First-principles data

Within DFT-PBEsol, Hf6TlGaN in F-43m is found to have an energy of formation of -0.53 eV per atom. Ti2MnIr2PdGa2 in P-4m2 was studied in DFT-r2SCAN, where its energy of formation equals -0.71 eV per atom. Within DFT-PBEsol, Sn3Ge12Si in R3m is found to have an energy of formation of 0.05 eV per atom. Within DFT-HSE06, BaRh3Sn2 in P6/mmm is found to have an energy of formation of -0.74 eV per atom. MgHg2S3 in Cm (Cm ordering) was studied in DFT-HSE06, where its energy of formation equals -0.65 eV per atom. Sn4Si7C in P3m1 was studied in PET-MAD-S 1.6 (machine-learned potential), where its energy of formation equals 0.45 eV per atom. WV4 in I4/m was studied in MACE-MPA-0 (machine-learned potential), where its energy of formation equals -0.04 eV per atom. Au4Ag3CdIn in P-1 (P-1-ordered, unlike-pair fraction 100%) was studied in DFT-r2SCAN, where its energy of formation equals -0.14 eV per atom. In4SnC2S in P-6m2 was studied in DFT-r2SCAN, where its energy of formation equals 0.44 eV per atom. Within DFT-r2SCAN, LiCe2OsO6 in P2_1/c (remark: doubtful: it includes the strain energy of another functional's geometry) is found to have an energy of formation of -2.76 eV per atom. Within DFT-PBEsol, Fe4Ni2InGa in P-4m2 is found to have an energy of formation of -0.05 eV per atom. V2SSe3 in Pmm2 was studied in DFT (LDA) (remark: doubtful: it includes the strain energy of another functional's geometry), where its energy of formation equals -0.75 eV per atom. Within DFT (LDA), NbCo3B2 in P6/mmm is found to have an energy of formation of -0.52 eV per atom. Within DFT-PBEsol, YB12 in Fm-3m is found to have an energy of formation of -0.26 eV per atom. Within PET-OMat-S (machine-learned potential), Sc4Ru3Pd in Cmmm is found to have an energy of formation of -0.66 eV per atom. Within DFT-HSE06, Mn3As in Pm-3n (remark: doubtful: it includes the strain energy of another functional's geometry) is found to have an energy of formation of 0.71 eV per atom. Within SevenNet-l3i5 (machine-learned potential), Mo2Co5Ru in Amm2 is found to have an energy of formation of -0.07 eV per atom. MnRh in Pm-3m was studied in DFT (LDA), where its energy of formation equals 0.06 eV per atom. Within DFT-PBEsol, VW4C3 in I4/mcm is found to have an energy of formation of 0.36 eV per atom. Within MACE-MPA-0 (machine-learned potential), RhPt5Ni4 in P4/mmm is found to have an energy of formation of -0.08 eV per atom. Within DFT-PBEsol, CuCoSnSe4 in Imma is found to have an energy of formation of -0.30 eV per atom. Within DFT-HSE06, Ba3As2Sb in P-62m (remark: doubtful: it includes the strain energy of another functional's geometry) is found to have an energy of formation of -1.21 eV per atom. Within DFT-r2SCAN, CrCo3 in Pmmm (remark: doubtful) is found to have an energy of formation of 0.22 eV per atom. TiRhCu2Ni2 in Imm2 was studied in DFT-HSE06, where its energy of formation equals -0.15 eV per atom. Within DFT-HSE06, FeNi5As in P4/mmm (remark: doubtful: it includes the strain energy of another functional's geometry) is found to have an energy of formation of -0.20 eV per atom. RbSrSb in P6_3/mmc was studied in DFT-HSE06, where its energy of formation equals -0.83 eV per atom. Within DFT (LDA), Cd2PtO4 in Cmmm (remark: doubtful: it includes the strain energy of another functional's geometry) is found to have an energy of formation of -1.09 eV per atom. Hf6NiBi2 in P-62m was studied in PET-OMat-S (machine-learned potential), where its energy of formation equals -0.21 eV per atom. Within DFT (LDA), MgVO3 in Cmcm (remark: doubtful: it includes the strain energy of another functional's geometry) is found to have an energy of formation of -2.84 eV per atom. Within DFT-PBEsol, RbK4CuBi2 in R-3m is found to have an energy of formation of -0.30 eV per atom. Within MACE-MPA-0 (machine-learned potential), HfZrIr2Co2In2 in P-4m2 is found to have an energy of formation of -0.46 eV per atom. ScMnFe2C in P4/mmm was studied in DFT-HSE06 (remark: doubtful: it includes the strain energy of another functional's geometry), where its energy of formation equals 0.19 eV per atom.